Computed values

## amorphous InGaZnO<sub>4</sub> with a low mass density of 5.53 g cm⁻³, O atom (bonded to 2 In, 1 Ga and 1 Zn; 3.73 Å from the defect) at interstitial H (charge -1; as a hydroxyl; nearest metals In at 2.5 Å, Ga at 2.6 Å, In at 2.8 Å, In at 2.8 Å and Zn at 2.9 Å)
DFT-r2SCAN results
remark: not checked against measurements; a learned potential made the glass; it may ionize in a larger cell; metals trap two of the electrons, and in HSE06 such forms are almost never as stable as charge +1; without the cell's charged background, about 0.2 eV higher per unit of positive charge; with the core hole its sign may differ
initial-state O 1s binding-energy shift (relative to its element's mean in the defect-free film): 0.40 eV
initial-state O 1s binding-energy shift (relative to the same atom without the defect): -0.07 eV

## uncovered (111) face of rhodium, Cl atom (in Cl4Mo; bonded to Mo, and to 2 Rh of the surface; one of 2 alike) of the adsorbed product of the step MoCl5 → MoCl4* + Cl*, coverage 1.01 per nm²
r²SCAN ΔSCF on r²SCAN+rVV10 geometries results
remark: its lab check passed, but had no case like this; the product may have lower forms
core-level Cl 2p3/2 binding energy (from the Fermi level, calibrated to one measured line): 198.58 eV

## gaseous SO2Cl, name: chlorodioxosulfur
binary-encounter-Bethe (BEB) theory on Hartree-Fock orbitals with an ωB97M-V threshold results
remark: not checked against measurements
peak total electron-impact ionization cross section: 7.56 Å²
electron energy at the peak of the ionization cross section: 90 eV

## SiC (space group P63mc), 4H polytype, in shear on (10-11) along [-12-10], other stresses relaxed
DFT-r2SCAN results
lowest phonon frequency (over a small supercell's wavevectors without the translations, negative if imaginary, at 28% shear strain): 3.05 THz

## bare W(110), Hf(NO3)4 adsorbed on a full inhibitor layer of acetylacetone (enol) (bound by Hacac → C5H7O2* + ½ H2; 2.7 per nm²), 1.48 nm² cell
transition-state theory on optB88-vdW//r²SCAN+rVV10 results
remark: not checked against measurements; with estimated vibrations
Arrhenius activation energy of molecular desorption (250 °C): 0.89 eV
log10 of the rate constant of molecular desorption in s⁻¹ (150 °C): 7.0
log10 of the rate constant of molecular desorption in s⁻¹ (250 °C): 9.0
log10 of the rate constant of molecular desorption in s⁻¹ (350 °C): 10.4

## gas-phase dissociative ionization e⁻ + GeH2(SMe2) → GeH(SMe2)⁺ + H + 2 e⁻
ωB97M-V//ωB97X-D3(BJ) results
remark: not checked against measurements
thermochemical threshold energy at 0 K: 9.15 eV

## m-HfO<sub>2</sub>, complex formed by a hafnium vacancy and an oxygen vacancy, in its lowest form at each charge
DFT-r2SCAN results
remark: not checked against measurements
relaxation volume (charge -2, Fermi level at the valence band top): 5.0 Å³
relaxation volume (charge -2, Fermi level at the conduction band bottom): 3.3 Å³
slope of the formation energy with tensile biaxial strain in the (001) plane (charge -2, Fermi level at the valence band top): -114 meV/%
slope of the formation energy with tensile strain under uniaxial stress along [100] (charge -2, Fermi level at the valence band top): -99 meV/%

## uncovered (111) face of copper, C atom (bonded to 3 H and N; one of 4 alike) of intact adsorbed SiMe2(NMe2)2, coverage 1.14 per nm²
r²SCAN ΔSCF on r²SCAN+rVV10 geometries results
remark: its lab check passed, but had no case like this; the hole is probably overscreened in this small cell
core-level C 1s binding energy (from the Fermi level, calibrated to one measured line): 285.91 eV

## β-Si3N4 (space group P63/m), Mg on Si's site next to O on N's site, charge +1, spin 1, on the N site with 3 Si at a mean 1.74 Å, about C1 symmetry, nucleus: N with 2 Si at 1.73 to 1.74 Å and 1 Mg at 2.01 Å, 3.09 Å from the atom with the most spin
DD-PBE0 on HSE06 geometries results
isotropic ¹⁴N hyperfine coupling a: 10.2 MHz
axial ¹⁴N hyperfine coupling b (A∥ = a + 2b): 17.0 MHz
quadrupole coupling eQVzz/h of ¹⁴N: 4.50 MHz
net spin on the atom (in its Voronoi cell): 0.716 electrons

## amorphous MoO3 with 4.1 OH per nm² (a model of molybdenum's native oxide), reaction Ru(C6H6)(chd) → Ru(C6H6)* + chd (Ru(C6H6)(chd) = (benzene)(1,3-cyclohexadiene)ruthenium), 1.46 nm² cell
rev-vdW-DF2//r²SCAN+rVV10 results
remark: not checked against measurements; one patch of a glass that a learned potential made
reaction energy (from the separated reactants to the separated products): -0.30 eV

## fluorinated monoclinic ZrO<sub>2</sub>(-111) surface at a F coverage of 18.0 nm⁻², ligand transfer F* + SiHCl(CH3)2 → Cl* + SiHF(CH3)2, which hands Cl to a top Zr atom (originally bonded to 5 F and 3 O), 1.33 nm² cell
r²SCAN+rVV10 results
remark: not checked against measurements; the starting site has a lower form; the surface is metastable, as it has a lower form
adsorption energy before reaction (negative if bound): -0.66 eV
reaction energy (from the separated reactants to the adsorbed products, before desorption): 0.39 eV

## clean (001) surface of C54-TiSi<sub>2</sub>, reaction HfCpCl3 → HfCl3* + C5H5* (HfCpCl3 = trichloro(cyclopentadienyl)hafnium), 1.57 nm² cell, gas at 10 Pa
transition-state theory on r²SCAN+rVV10 results
remark: this method missed its lab check on sticking probabilities; a higher saddle may lie on the way; includes a rearrangement of the surface; other bonds change too; the slab has a lower form; with estimated vibrations
log10 of the prefactor of the reaction from the adsorbed state in s⁻¹ (250 °C): 13.7
log10 of the rate constant of the reaction from the adsorbed state in s⁻¹ (250 °C): 8.3

## the aqueous conversion of [Pb(SO4)(H2O)3] (distorted seesaw, singlet, ligand bound by 1 sulfuryl O) to [Pb(SO4)(H2O)2] (trigonal pyramidal, singlet, ligand bound by 1 sulfuryl O), balanced by liquid water; ligand, in any protonation state: sulfate
PBE0-D3(BJ)/SMD//B3LYP-D4 with no outer waters results
remark: not checked against measurements
standard Gibbs energy change at 25 °C: -5.8 kJ/mol

## InP (space group F-43m), ordered alloy with S on 1 of 8 P sites, neutral In8P7S cell of symmetry F-43m, in shear on (111) along [11-2], other stresses relaxed
DFT-PBEsol results
remark: not checked against measurements; another distortion may set in much earlier; earlier instabilities weren't tested
ideal shear strength (first peak of the true stress): 2.44 GPa
engineering shear strain at the peak stress: 35 %
change in the ideal shear strength from the pure host's: -38.7 %

## Ga<sub>2</sub>O<sub>3</sub> in the amorphous state, hydroxyl's H at interstitial H (charge 0; with one electron trapped on metals)
HSE06 on r²SCAN geometries results
remark: not checked against measurements; a learned potential made the glass; such forms are almost never the stable ones; some sites may ionize in a larger cell
isotropic ¹H hyperfine coupling (mean over 4 sites): -13 MHz
isotropic ¹H hyperfine coupling (lowest of 4 sites): -21 MHz
isotropic ¹H hyperfine coupling (highest of 4 sites): -6 MHz
scatter (1σ) of the isotropic ¹H hyperfine coupling (over 4 sites): 6.00 MHz

## p(2×2) asymmetric-dimer reconstruction of clean Si(100), surface Si atom (bonded to 3 Si, and to N of the adsorbate; 0.4 Å below the adsorbate-free surface's top heavy atom; one of 2 alike) beside intact adsorbed Zr(NMe2)4, coverage 0.85 per nm²
PBEsol ΔSCF on r²SCAN+rVV10 geometries results
remark: its lab check passed, but had no case like this
core-level Si 2p3/2 binding energy (from the vacuum level of the adsorbate-free surface, calibrated to one measured line): 104.77 eV
core-level Si 2p3/2 binding-energy shift (relative to the substrate's own line): 0.43 eV

## AlNi (space group Pm-3m, #221), under a constant hydrostatic pressure of 8 GPa, in shear on (110) along [001], other stresses relaxed, stress and strain counted from the hydrostatic state
DFT-r2SCAN results
lowest phonon frequency (over a small supercell's wavevectors without the translations, negative if imaginary, at 14% shear strain): 2.68 THz
lowest phonon frequency (over a small supercell's wavevectors without the translations, negative if imaginary, at 17.5% shear strain): 1.53 THz

## clean Ge(001)-2×1, reaction GeCl4(g) → GeCl3* + Cl* (dissociative adsorption; the two halves go to facing atoms of two dimer rows) at whichever two nearby dimer atoms give the lowest path (bare Ge and bare Ge), 2.56 nm² cell
transition-state theory on rev-vdW-DF2//r²SCAN+rVV10 results
remark: r2SCAN+rVV10 missed its lab check on barriers; a barrierless path may exist
log10 of the rate of crossing the barrier in s⁻¹ (from the gas at 1 Torr, per free site, 300 °C): 3.2
log10 of the rate of crossing the barrier in s⁻¹ (from the gas at 1 Torr, per free site, 400 °C): 3.0
log10 of the rate of crossing the barrier in s⁻¹ (from the gas at 1 Torr, per free site, 500 °C): 2.8
log10 of the rate constant of crossing the barrier in s⁻¹ (from the adsorbed state, 300 °C): 10.8
log10 of the rate constant of crossing the barrier in s⁻¹ (from the adsorbed state, 400 °C): 11.0
log10 of the rate constant of crossing the barrier in s⁻¹ (from the adsorbed state, 500 °C): 11.2

## adsorbed MoO<sub>2</sub>Cl<sub>2</sub> on bare Ru(0001), coverage 0.99 per nm², intact
RPA@PBEsol//r²SCAN+rVV10 results
remark: not checked against measurements; partly dissociated, with a bond stretched by over 18%; at best metastable, as a reacted form is lower in r2SCAN+rVV10
adsorption energy (negative if bound): -3.19 eV

## a free-standing (101) film of 8 cation layers cut from polar orthorhombic (Pca21) Hf0.5Zr0.5O2, polar axis c, Hf and Zr in alternate planes, with 1 × (O replaced by N on the positive face and H⁺ added on the negative face) per 37 Å² cell
r²SCAN+rVV10 results
remark: not checked against measurements
mean bond length in cation layer 7 (counted from the polarization's positive face): 2.134 Å
mean bond length in cation layer 8 (counted from the polarization's positive face): 2.071 Å

## reaction Ni(tmeda)Cl2* + SiI3* → Ni(tmeda)Cl* + SiClI3* on Ni/Si-terminated NiSi(111), tmeda: tetramethylethylenediamine
RPBE//rev-vdW-DF2 results
remark: the path may rise further; only an estimate, as no saddle converged
activation barrier from the separately adsorbed reactants: 0.77 eV

## amorphous Al2O3 with 7.2 OH per nm², carrying the product of O-H* + Ru(PhEt)(Et-chd) → O-Ru(PhEt)(Et-chd·H)*, reaction Ru(PhEt)(Et-chd·H)* + H2 → Ru(Et-chd·H)(H2)* + PhEt (with further changes of bonds), 1.11 nm² cell
rev-vdW-DF2//r²SCAN+rVV10 results
remark: not checked against measurements; one patch of a glass that a learned potential made; other bonds change too; the slab has a lower form
reaction energy (from the separated reactants to the separated products): 0.11 eV

## gas-phase dissociative electron attachment e⁻ + GaEt2Cl → GaEtCl⁻ + C2H5
B2GP-PLYP-D3(BJ)//ωB97X-D3(BJ) results
remark: not checked against measurements
thermochemical threshold energy at 0 K: 1.10 eV

## neutral V atom interacting with a neutral Ba atom in vacuum, lowest electronic state found, relative to the separate atoms
scalar-relativistic PBE0 results
remark: not checked against measurements
interaction energy (0.3 Å apart): 8040.0 eV
interaction energy (0.35 Å apart): 5435.7 eV
interaction energy (0.4 Å apart): 3835.9 eV
interaction energy (0.45 Å apart): 2773.3 eV
interaction energy (0.5 Å apart): 2006.3 eV
interaction energy (0.6 Å apart): 1085.9 eV

## dissociation step H<sub>2</sub>(a) → 2 H(a) over Mo(110) with an adlayer of 1.8 CH<sub>2</sub>CHCH<sub>2</sub> per nm², 1.12 nm² cell
r²SCAN+rVV10//rev-vdW-DF2 results
remark: the same calculation in rev-vdW-DF2 missed its lab check on clean surfaces' barriers
activation barrier from the adsorbed reactant: 0.01 eV
reverse activation barrier from the separately adsorbed products: 1.24 eV
energy of the transition state relative to the gas-phase reactant: -0.48 eV
energy of the transition state less that on the clean surface, both relative to the gas: -0.03 eV

## HfF4(100) with one added HfF4 unit, reaction Hf* + 4 F* + H2(g) → HfHF3(g) + HF(g) at the added Hf atom (originally bonded to 6 F), 1.52 nm² cell
HSE06-D3(BJ)//r²SCAN+rVV10 results
remark: r2SCAN+rVV10 missed its lab check on which materials etch
overall reaction energy per atom removed: 3.65 eV

## Si<sub>0.5</sub>Ge<sub>0.5</sub>(100)-(2×1):Cl (one Cl per dimer atom), etch step (*Si)2SiCl2 → the surface without it + SiCl2(g) (SiCl2 leaving; once the site has reacted with 1 Cl2), at the Si that starts bonded to Cl at 2.04, Cl at 2.06, Si at 2.33 and Si at 2.33 Å, whose 2.33 Å bond breaks, 1.22 nm² cell
r²SCAN+rVV10 results
remark: this method missed its lab check on desorption; includes the strain of a crowded layer; one random arrangement of the alloy
reaction energy (to the separated products): 2.03 eV

## wurtzite AlN co-doped with Mg (16.7% of cation sites) and Sn (16.7% of cation sites), stress-free, one quasi-random Al32Mg8Sn8N48 cell
DFT-PBEsol results
remark: not checked against measurements
lattice constant a: 3.216 Å
lattice constant c: 5.146 Å

## α-cristobalite SiO2(101) with 4.9 single silanols per nm², band of the umbrella of CH3 bonded to C (one mode per cell) at the reacting site after the step O-H* + Si(nPr)(OMe)3 → O-Si(nPr)(OMe)2* + MeOH, 1.6 nm² cell
DFT-PBEsol results
remark: not checked against measurements; the product may have lower forms
infrared intensity (per cell, field normal to the surface): 1.3 km/mol

## wurtzite GaN co-doped with Zn (12.5% of cation sites) and Si (12.5% of cation sites), stress-free, one quasi-random Ga36Zn6Si6N48 cell
DFT-r2SCAN results
remark: not checked against measurements
electromechanical coupling kt²: 1.1 %

## the reaction CoI2* → CoI* + I* on Si-terminated CoSi2(111)
harmonic transition-state theory on r²SCAN+rVV10//rev-vdW-DF2 results
remark: the same calculation in rev-vdW-DF2 missed its lab check on barriers
log10 of the forward rate constant in s⁻¹ (200 °C): 8.2
log10 of the forward rate constant in s⁻¹ (300 °C): 8.9
log10 of the forward rate constant in s⁻¹ (400 °C): 9.4
log10 of the backward rate constant in s⁻¹ (300 °C, per site at unit coverages): 8.5

## a-C:H network whose H atomic fraction is 36% (represented by C<sub>96</sub>H<sub>54</sub>), one CO2 molecule, at one cell's lowest site, centred 2.05 Å from the nearest atom of the undisturbed glass, closest contact O to H 2.27 Å
rev-vdW-DF2 on r²SCAN+rVV10 geometries results
remark: not checked against measurements; the glass is a bond-switching model; for the intact gas, which may also react with the glass
solution energy (from the free gas, negative if bound): 0.20 eV